DFT (PBE) gives Ba₂LaCu₂TlO₇ [No. 25] a formation energy of -1.88 eV/atom. PBE+U gives NaLi₃V₂F₁₂ [No. 1] a formation energy of -3.15 eV/atom. DFT (LDA) gives Sn2W2S7Se [P3m1] (remark: doubtful: it includes the strain energy of another functional's geometry) a formation energy of -0.52 eV/atom. PBE+U gives Eu₃FeZn₅ [No. 148] a formation energy of -0.06 eV/atom. DFT (PBE) gives ZrTiN2 [P4/mmm] a formation energy of -1.69 eV/atom. PBE+U predicts that Sr3CdCrO6 [R-3c] has a formation energy of -2.57 eV/atom. revPBE predicts that Cd3Zn2Se4Te [Cm] (remark: doubtful: it includes the strain energy of another functional's geometry) has a formation energy of -0.60 eV/atom. DFT (LDA) predicts that Na₃AgO [No. 221] has a formation energy of -0.73 eV/atom. PBE+D3(BJ) predicts that LiPSe₂ [No. 9] has a formation energy of -0.54 eV/atom. vdW-DF-C09 gives Cu₂ZnSnO₄ [No. 99] (remark: doubtful: it relaxed to a cell whose proportions differ from the given one's by over 8%) a formation energy of -0.95 eV/atom. SevenNet-0 (machine-learned potential) predicts that ordered Si₀.₅Sn₀.₅O₂ [No. 31] has a formation energy of -2.03 eV/atom. PBE+U predicts that SrCrOF₄ [No. 43] has a formation energy of -3.16 eV/atom.